Computed values

Crystal & Case & Method & Remark & Highest vibrational wavenumber in the harmonic approximation [cm⁻¹] \\
\hline
[CdF(OH)(H$_{2}$O)$_{3}$] dissolved in water & distorted trigonal bipyramidal, singlet & B3LYP-D4/C-PCM with no outer waters & a structure keeps a stray imaginary mode & 3838 \\
[SnCl$_{2}$(OH)$_{4}$]²⁻(aq) & octahedral, singlet & B3LYP-D4/C-PCM with no outer waters & - & 3803 \\
[NiCl$_{3}$(OH)(H$_{2}$O)]²⁻(aq) & distorted trigonal bipyramidal, triplet & B3LYP-D4/C-PCM with no outer waters & a species may have a lower form & 3798 \\
[Cu(NO$_{3}$)$_{2}$(H$_{2}$O)$_{2}$]- (solvent: water) & tetrahedral, singlet, ligand bound by 2 O; ligand, in any protonation state: nitrate & B3LYP-D4/C-PCM with no outer waters & - & 3807 \\